Calculated properties

We ran RPBE ΔSCF on r2SCAN+rVV10 geometries on a surface Cu atom (bonded to 7 Cu, and to Al of the adsorbate; level with the adsorbate-free surface's top heavy atom; one of 2 alike) beside the adsorbed product of the step AlMe3 → AlMe2* + Me* on uncovered (110) face of copper (adsorbed at an areal density of 0.93/nm²) (remark: its lab check passed, but had no case like this; the product may have lower forms) and found that its Cu 2p3/2 binding energy (referenced to the Fermi level, calibrated to one measured line) is 932.61 eV and its Cu 2p3/2 binding energy shift relative to the substrate peak is -0.20 eV.